SOGGA run on Ca8As5S [#82] finished: average DOS within approximately ±0.4 eV of the Fermi level = 0.479 states/eV per atom
LDA run on Hg2Zn6S5Se3 [P3m1], Te substituting for S (site 4 of 5), 1 in 15 finished: calculated energy separation between the highest filled and lowest empty states = 0.000 eV
PBEsol run on YAg2In, (110) film, about 10 Å thick, with Au for the outermost Ag finished: mean NN distance = 2.912 Å, distance between the outermost atomic planes = 7.641 Å, substituent–host nearest-neighbor distance in the film = 2.889 Å
r²SCAN run on Sc3Zr [#123] finished: unit cell dimension a = 3.244 Å, unit cell dimension c = 9.274 Å, mass per unit volume = 3.847 g/cm³, mean NN distance = 3.207 Å, smallest interatomic separation = 3.195 Å
PBEsol run on BaSr5O6 [C2/m], (010) surface, 16.5 Å film finished: calculated direct gap Eg,dir = 1.782 eV
HISS+SOC run on SrPtAs, (11-20) film, about 11 Å thick (on the ordered crystal's own axes), with Ca for the outermost Sr finished: E_vac − EF = 4.31 eV
vdW-DF-cx run on TiVC(110) surface [#109], 8.5 Å film (remark: doubtful: it includes the strain energy of another functional's geometry) finished: specific surface energy = 2.57 J/m2
HSE03+SOC run on Mg2AuSn(110) surface [#123], 13.8 Å film finished: calculated VBM–CBM gap = 0.00 eV